First-principles data

With DFT (PBEsol), we obtain for rhombohedral Fe2Te3 in R-3 a mass per unit volume of 8.254 g/cm^3, an average distance from each atom to its closest neighbor of 2.524 Å, an a-axis length of 6.604 Å, a length of lattice vector c of 15.81 Å and an average nearest-neighbor distance at the 4-coordinate Te site of 2.578 Å.
With r2SCAN+D3(BJ), we obtain for orthorhombic C4H6Te2 in Fdd2 a mass per unit volume of 2.764 g/cm^3, an average distance from each atom to its closest neighbor of 1.302 Å, a lattice parameter b of 37.13 Å, a length of lattice vector c of 5.568 Å and a mean distance between the Te site and its first-shell neighbors of 1.667 Å.
Calculations on tetragonal Ta2FeZn in P4/mmm with DFT (PBEsol) yield a mass per unit volume of 13.63 g/cm^3, an average distance from each atom to its closest neighbor of 2.656 Å, an a-axis length of 2.864 Å, a length of lattice vector c of 7.174 Å and an average nearest-neighbor distance at the 13-coordinate Ta site of 2.800 Å.
With DFT (r2SCAN), we obtain for Ba2FeMoO6 in P4/mmm (remark: doubtful) a mass per unit volume of 6.567 g/cm^3, an average distance from each atom to its closest neighbor of 2.141 Å, an a-axis length of 5.744 Å, a length of lattice vector c of 4.004 Å and an average nearest-neighbor distance at the 12-coordinate Ba site of 2.859 Å.
With DFT (PBEsol), we obtain for Mn2CuAu3 in Cmmm a mass per unit volume of 14.02 g/cm^3, an average distance from each atom to its closest neighbor of 2.727 Å, an a-axis length of 4.041 Å, a lattice parameter b of 12.15 Å, a length of lattice vector c of 3.687 Å and an average nearest-neighbor distance at the 12-coordinate Cu site of 2.778 Å.
Calculations on trigonal ZnSnS in P3m1 with DFT (r2SCAN) yield a mass per unit volume of 5.778 g/cm^3, an average distance from each atom to its closest neighbor of 2.604 Å, an a-axis length of 3.693 Å and an average nearest-neighbor distance at the 6-coordinate Zn site of 2.684 Å.
Calculations on Ag4SiCS6 in Pm with DFT (r2SCAN) yield a mass per unit volume of 4.512 g/cm^3, an average distance from each atom to its closest neighbor of 2.076 Å, an a-axis length of 3.635 Å, a lattice parameter b of 11.76 Å, a length of lattice vector c of 5.716 Å and a lattice parameter β (conventional cell) of 91.40 deg.
Calculations on monoclinic ordered Sc3P2Se0.5S0.5 in C2 with DFT (r2SCAN) yield a mass per unit volume of 3.693 g/cm^3, an average distance from each atom to its closest neighbor of 2.620 Å, an a-axis length of 6.541 Å, a lattice parameter b of 11.29 Å, a length of lattice vector c of 6.522 Å and a lattice parameter β (conventional cell) of 109.6 deg.
With DFT (r2SCAN), we obtain for monoclinic ScAlPAs in Cm a mass per unit volume of 3.525 g/cm^3, an average distance from each atom to its closest neighbor of 2.420 Å, an a-axis length of 13.76 Å, a lattice parameter b of 3.923 Å, a length of lattice vector c of 6.373 Å and a lattice parameter β (conventional cell) of 103.1 deg.
With DFT (PBEsol), we obtain for tetragonal Mo2Rh3 in I4/mmm a mass per unit volume of 11.45 g/cm^3, an average distance from each atom to its closest neighbor of 2.627 Å, an a-axis length of 3.249 Å, a length of lattice vector c of 13.76 Å and an average nearest-neighbor distance at the 14-coordinate Mo site of 2.852 Å.
Calculations on zincblende Si0.5Sn0.5 with DFT (r2SCAN) yield a mass per unit volume of 4.479 g/cm^3, an average distance from each atom to its closest neighbor of 2.605 Å, an a-axis length of 6.015 Å and a shortest distance between tin and a neighbouring atom of 2.605 Å.
With DFT (r2SCAN), we obtain for monoclinic CrMoP8 in C2 a mass per unit volume of 4.203 g/cm^3, an average distance from each atom to its closest neighbor of 2.228 Å, an a-axis length of 5.262 Å, a lattice parameter b of 10.96 Å, a length of lattice vector c of 5.801 Å and a lattice parameter β (conventional cell) of 110.7 deg.
Calculations on Ca2SrUO6 in R-3 with DFT (r2SCAN) yield a mass per unit volume of 5.280 g/cm^3, an average distance from each atom to its closest neighbor of 2.174 Å, an a-axis length of 6.022 Å, a length of lattice vector c of 15.07 Å and an average nearest-neighbor distance at the 3-coordinate Ca site of 2.298 Å.
Calculations on rhombohedral H4PbNCl3 in R3 with r2SCAN+rVV10 yield a mass per unit volume of 3.197 g/cm^3, an average distance from each atom to its closest neighbor of 1.630 Å, an a-axis length of 7.471 Å and an average nearest-neighbor distance at the 3-coordinate Pb site of 2.829 Å.
Calculations on rhombohedral Sc4RhCo2Hg in R-3m with DFT (r2SCAN) yield a mass per unit volume of 7.087 g/cm^3, an average distance from each atom to its closest neighbor of 2.733 Å, an a-axis length of 4.635 Å, a length of lattice vector c of 22.72 Å and an average nearest-neighbor distance at the 8-coordinate Hg site of 2.908 Å.
Calculations on trigonal NbSi2O6 in P-31m with DFT (r2SCAN) yield a mass per unit volume of 4.944 g/cm^3, an average distance from each atom to its closest neighbor of 1.811 Å, an a-axis length of 4.630 Å, a length of lattice vector c of 4.434 Å and an average nearest-neighbor distance at the 6-coordinate Si site of 1.778 Å.